With RPBE//r2SCAN+rVV10, we obtain for the reaction GeCl2(g) + H* → GeHCl2* (insertion in a surface bond) at a surface Ge atom on H-terminated Ge(001)-(2×1) (2.56 nm² cell) (remark: not checked against measurements) an adsorption energy before reaction (negative if bound) of 0.21 eV and a reaction energy (from the separated reactants to the product) of -0.31 eV.

Calculations on the ligand transfer F* + Hhfac → hfac* + HF, which hands hfac to a top Zr atom (originally bonded to 6 F) on β-ZrF4 (-111) facet (1.80 nm² cell) with HSE06-D3(BJ)//r2SCAN+rVV10 (remark: not checked against measurements) yield an adsorption energy before reaction (negative if bound) of -0.88 eV, a reaction energy (from the separated reactants to the separated products) of -0.17 eV, a reaction energy (from the separated reactants to the adsorbed products, before desorption) of -0.08 eV and a desorption energy of the gaseous product of -0.09 eV.

Calculations on the etch step HCl(g) → Cl (on 1 Ga) + H (on 1 P) (HCl splitting its H-Cl bond, starting over Ga and P) on bare GaP(110) (1.25 nm² cell) with rev-vdW-DF2//r2SCAN+rVV10 (remark: not checked against measurements) yield an adsorption energy before reaction (negative if bound) of -0.29 eV, a reaction energy (from the separated reactants to the product) of -1.25 eV and an energy of the same dissociation (from the separated reactants to its lowest product found, which may be bonded otherwise than in the equation) of -1.42 eV.

With rev-vdW-DF2//r2SCAN+rVV10, we obtain for the etch step *GaCl + *O + HCl(g) → *GaCl-Cl + *O-H (HCl splitting its H-Cl bond; once the site has reacted with 1 HCl) on amorphous-phase InGaZnO4 with a clean, unfunctionalized surface (at a site with one Ga that starts bonded to O at 1.82, O at 1.85, O at 1.87 and Cl at 2.14 Å, 1.16 nm² cell) (remark: not checked against measurements; one patch of a glass that a learned potential made) an adsorption energy before reaction (negative if bound) of -0.68 eV.

With RPBE//r2SCAN+rVV10, we obtain for the ligand transfer O* + SOBr2 → O-SOBr* + Br*, which hands Br to a top Mg atom (originally bonded to 5 O) on clean MgO(100) surface (1.41 nm² cell) (remark: not checked against measurements) an adsorption energy before reaction (negative if bound) of -0.59 eV.

Calculations on the ligand transfer F* + SiBr4 → Br* + SiFBr3, which hands Br to a top Al atom (originally bonded to 3 O and 3 F) on fluorinated α-Al2O3(0001), θ(F) = 15.3 nm⁻² (1.37 nm² cell) with RPBE//r2SCAN+rVV10 (remark: not checked against measurements) yield an adsorption energy before reaction (negative if bound) of 0.19 eV and a reaction energy (from the separated reactants to the separated products, in the surface's lowest form found) of 1.16 eV.

Calculations on the etch step (*Si)2(*SiI)SiI + MeOH(g) → (*Si)2(*SiI)Si(OCH3) + HI(g) (MeOH replacing I) on (2×1)-reconstructed Si(100) surface with each dimer atom capped by a single I (1.18 nm² cell) with HSE06-D3(BJ)//r2SCAN+rVV10 (remark: not checked against measurements; includes the strain of a crowded layer) yield an adsorption energy before reaction (negative if bound) of -0.25 eV, a reaction energy (from the separated reactants to the separated products) of 0.32 eV and a reaction energy (from the separated reactants to the separated products, at the best site found) of 0.22 eV.

With HSE06-D3(BJ)//r2SCAN+rVV10, we obtain for the reaction H2S(g) → SH* + H* (dissociative adsorption) at the two atoms of one dimer (bare As and bare As) on clean InAs(001) with the β2(2×4) reconstruction (the dimer is a top one, 2.96 nm² cell) (remark: not checked against measurements) an adsorption energy before reaction (negative if bound) of -0.76 eV and a reaction energy (from the separated reactants to the product) of 0.10 eV.

With rev-vdW-DF2//r2SCAN+rVV10, we obtain for the etch step (*O)2SiCl2 + Cl2(g) → (*O)SiCl3 + *OCl (Cl2 breaking the Si-O back bond; once the site has reacted with 1 HCl) on a-SiO2 (4.1 OH/nm²) (at the Si that starts bonded to O at 1.60, O at 1.61, Cl at 2.03 and Cl at 2.04 Å, whose 1.61 Å bond breaks, 1.45 nm² cell) (remark: not checked against measurements; one patch of a glass that a learned potential made; one site of one small amorphous model; the surface is metastable, as it has a lower form) an adsorption energy before reaction (negative if bound) of -0.46 eV and a reaction energy (from the separated reactants to the product) of 0.89 eV.

With RPBE//r2SCAN+rVV10, we obtain for the reaction Ni(CO)4 → Ni(CO)3* + CO (neutral ligand's displacement) on hydroxylated HfO2 (monoclinic) (-111), 2.3 terminal + 2.3 bridging OH/nm^2 (1.31 nm² cell) (remark: not checked against measurements) an adsorption energy before reaction (negative if bound) of 0.49 eV, a reaction energy (from the separated reactants to the separated products) of 1.52 eV, a reaction energy (from the separated reactants to the separated products, at the best site found) of 1.19 eV, a reaction energy (from the separated reactants to the adsorbed products, before desorption) of 1.48 eV and a desorption energy of the gaseous product of 0.04 eV.

With HSE06-D3(BJ)//r2SCAN+rVV10 with a ωB97M-V cluster correction, we obtain for the reaction Si-N-H* + AlMe3 → Si-N-AlMe2* + CH4 (next cycle's ligand exchange; following N-H* + SiCl4 → N-SiCl3* + HCl and then N-SiCl3* + NH3 → N-SiCl2(NH2)* + HCl and then N-SiCl2(NH2)* + NH3 → N-SiCl(NH2)2* + HCl and then N-SiCl(NH2)2* + NH3 → N-Si(NH2)3* + HCl; the grafted Si is bonded to one NH of the surface) on β-Si3N4(0001) surface with 6.0 NH2/nm² and 6.0 NH/nm² (1.50 nm² cell) (remark: not checked against measurements) an adsorption energy before reaction (negative if bound) of -1.58 eV, a reaction energy (from the separated reactants to the separated products) of -2.07 eV, a reaction energy (from the separated reactants to the adsorbed products, before desorption) of -2.19 eV and a desorption energy of the gaseous product of 0.11 eV.

With rev-vdW-DF2//r2SCAN+rVV10, we obtain for the reaction Si2H6(g) → SiH3* + SiH3* (dissociative adsorption; SiH3 goes to the Sb atom and SiH3 to the Al atom) at two bonded surface atoms (bare Al and bare Sb) on adsorbate-free AlSb(110) (1.61 nm² cell) (remark: not checked against measurements) an adsorption energy before reaction (negative if bound) of -0.60 eV and a reaction energy (from the separated reactants to the product) of -0.78 eV.

With RPBE//r2SCAN+rVV10, we obtain for the reaction SiH4(g) → SiH3* + H* (dissociative adsorption) at two atoms of one trimer (bare As and bare As) on clean GaAs(111)B(2×2) slab (1.66 nm² cell) (remark: not checked against measurements) an adsorption energy before reaction (negative if bound) of 0.14 eV.

With rev-vdW-DF2//r2SCAN+rVV10, we obtain for the reaction Zr(NMe2)4 → Zr(NMe2)3* + NMe2* (dissociative adsorption) on bare ZrO2(-111) (monoclinic) (1.33 nm² cell) (remark: not checked against measurements) an adsorption energy before reaction (negative if bound) of -3.17 eV and a reaction energy (from the separated reactants to the product, at the best site found) of -3.50 eV.

With HSE06-D3(BJ)//r2SCAN+rVV10 with a ωB97M-V cluster correction, we obtain for the etch step Cl(g) → Cl (on the site's own Ge), with none of the surface's bonds parted, though Ge-Ge is stretched to 3.0 Å (the first reaction of Cl• near the Ge-Si dimer bond of (*Ge)2(*SiCl)GeCl) on Si0.5Ge0.5(100)-(2×1), with one Cl on each dimer atom (at a site where one Ge atom starts bonded to Cl at 2.16, Ge at 2.44, Ge at 2.45, Si at 2.47 Å, 1.22 nm² cell) (remark: not checked against measurements; one random arrangement of the alloy; without the halogen atom's spin-orbit coupling) an adsorption energy before reaction (negative if bound) of -0.10 eV.

Calculations on the etch step CH3Cl(g) → CH3 (on 1 S) + Cl (on 1 Zn) (CH3Cl breaking its C-Cl bond) on bare ZnS(110) (zinc-blende phase) (1.22 nm² cell) with r2SCAN+rVV10 (remark: not checked against measurements) yield an adsorption energy before reaction (negative if bound) of -0.59 eV and a reaction energy (from the separated reactants to the product) of -0.60 eV.

Calculations on the ligand transfer Cl* + SiI(CH3)3 → I* + SiCl(CH3)3, which hands I to a top Cu atom (originally bonded to 3 Cl) on (110) surface of CuCl (1.60 nm² cell) with ωB97M-V//r2SCAN+rVV10 (remark: not checked against measurements; the whole slab distorted, so it may not be the real surface) yield an adsorption energy before reaction (negative if bound) of -0.75 eV, a reaction energy (from the separated reactants to the separated products) of -0.58 eV, a reaction energy (from the separated reactants to the adsorbed products, before desorption) of -0.51 eV, a desorption energy of the gaseous product of -0.07 eV and a reaction energy (from the separated reactants to the separated products, in the surface's lowest form found) of -0.70 eV.

Calculations on the ligand transfer F* + Al(CH3)2(OCH3) → OCH3* + AlF(CH3)2, which hands OCH3 to a top Li atom (originally bonded to 5 F) on (100) surface of LiF (1.18 nm² cell) with HSE06-D3(BJ)//r2SCAN+rVV10 (remark: not checked against measurements) yield an adsorption energy before reaction (negative if bound) of -1.76 eV, a reaction energy (from the separated reactants to the separated products) of 0.31 eV, a reaction energy (from the separated reactants to the adsorbed products, before desorption) of -1.22 eV and a desorption energy of the gaseous product of 1.53 eV.

Calculations on the ligand transfer F* + AlCl(CH3)2 → Cl* + AlF(CH3)2, which hands Cl to the added Al atom (originally bonded to 5 F; already with 2 Cl in place of as many F) on defective α-AlF3(01-12) surface with one AlF3 added as an ad-unit (1.92 nm² cell) with ωB97M-V//r2SCAN+rVV10 (remark: not checked against measurements) yield an adsorption energy before reaction (negative if bound) of -2.25 eV and a reaction energy (from the separated reactants to the separated products) of 0.21 eV.

Calculations on the etch step CHF3(g) → CHF2 (on 1 O and 1 Ti) + F (on 1 Ti) (CHF3 breaking its C-F bond) on bare r-TiO2(110) (r = rutile) (1.15 nm² cell) with ωB97M-V//r2SCAN+rVV10 (remark: not checked against measurements; sensitive to the slab's thickness) yield an adsorption energy before reaction (negative if bound) of -0.66 eV and a reaction energy (from the separated reactants to the product) of -1.89 eV.

Calculations on the ligand transfer O* + SO2Cl2 → O-SO2Cl* + Cl*, which hands Cl to a top Y atom (originally bonded to 5 O) on bare bixbyite Y2O3(111) surface (1.94 nm² cell) with r2SCAN+rVV10 (remark: not checked against measurements) yield an adsorption energy before reaction (negative if bound) of -1.13 eV and a reaction energy (from the separated reactants to the product) of -2.40 eV.

Calculations on the ligand transfer Cl* + Hacnac → acnac* + HCl (acnac = 4-iminopent-2-en-2-olate), which hands acnac to a top Mg atom (originally bonded to 5 Cl) on (10-14) surface of MgCl2 (1.56 nm² cell) with rev-vdW-DF2//r2SCAN+rVV10 (remark: not checked against measurements) yield an adsorption energy before reaction (negative if bound) of -1.38 eV, a reaction energy (from the separated reactants to the adsorbed products, before desorption) of 0.18 eV and a reaction energy (from the separated reactants to the separated products, in the surface's lowest form found) of 0.10 eV.

Calculations on the reaction PH2C(CH3)3(g) → PHC(CH3)3* + H* (dissociative adsorption; PHC(CH3)3 goes to the Ga atom and H to the Sb atom) at two bonded surface atoms (bare Ga and bare Sb) on adsorbate-free GaSb(110) (1.58 nm² cell) with RPBE//r2SCAN+rVV10 (remark: not checked against measurements) yield an adsorption energy before reaction (negative if bound) of -0.22 eV and a reaction energy (from the separated reactants to the product) of 0.61 eV.

Calculations on the ligand transfer F* + AlCl(CH3)2 → CH3* + AlFCl(CH3), which hands CH3 to a top Zn atom (originally bonded to 5 F; already with 1 CH3 in place of as many F) on ZnF2(110) (1.65 nm² cell) with RPBE//r2SCAN+rVV10 (remark: not checked against measurements) yield an adsorption energy before reaction (negative if bound) of -0.95 eV and a reaction energy (from the separated reactants to the adsorbed products, before desorption) of -0.30 eV.

With r2SCAN+rVV10, we obtain for the etch step *Ga + *AsH2 + HCl(g) → *Ga-Cl + AsH3(g) (HCl turning AsH2 into AsH3, with its Cl going to Ga; once the site has reacted with 2 HCl) on pristine In0.5Ga0.5As(110) (1.46 nm² cell) (remark: not checked against measurements; the alloy is an ordered stand-in) an adsorption energy before reaction (negative if bound) of -0.58 eV, a reaction energy (from the separated reactants to the separated products) of -0.54 eV and a reaction energy (from the separated reactants to the adsorbed products, before desorption) of -0.15 eV.

With HSE06-D3(BJ)//r2SCAN+rVV10, we obtain for the reaction O-SnI3* + H2O → O-SnI2(OH)* + HI (co-reactant's ligand exchange; following O-H* + SnI4 → O-SnI3* + HI; the grafted Sn is bonded to two O of the surface; one surface proton has also moved) on hydroxylated wz-ZnO(0001) with 5.6 bridging OH per nm² (1.08 nm² cell) (remark: not checked against measurements; the polar slab has an unscreened field) an adsorption energy before reaction (negative if bound) of -1.28 eV and a reaction energy (from the separated reactants to the separated products, at the best site found) of 1.10 eV.

Calculations on the etch step CH3F(g) → CH3 (on 1 O) + F (on 2 Ga), with the surface's Ga-O parted (CH3F breaking its C-F bond) on bare β-Ga2O3(010) (1.37 nm² cell) with HSE06-D3(BJ)//r2SCAN+rVV10 (remark: not checked against measurements; the surface is metastable, as it has a lower form) yield an adsorption energy before reaction (negative if bound) of -0.74 eV and a reaction energy (from the separated reactants to the product) of -1.97 eV.

Calculations on the reaction Sb(CH3)3(g) → Sb(CH3)2* + CH3* (dissociative adsorption; Sb(CH3)2 goes to the P atom and CH3 to the In atom) at two top atoms that face each other across a trough (bare In and bare P) on clean InP(110) (1.47 nm² cell) with rev-vdW-DF2//r2SCAN+rVV10 (remark: not checked against measurements) yield an adsorption energy before reaction (negative if bound) of -0.98 eV and a reaction energy (from the separated reactants to the product) of -0.60 eV.